Computed values

Q: What does RPBE//rev-vdW-DF2 give for HCHO on the hfac-covered Ru(0001) surface (1.3 hfac nm⁻²) (1.59 nm² cell, hfac: hexafluoroacetylacetonate) (remark: the same calculation in rev-vdW-DF2 missed its lab check on clean surfaces; the clean surface's cell may differ in width)?
A: The change in adsorption energy from the clean surface (positive if weaker) is 0.01 eV.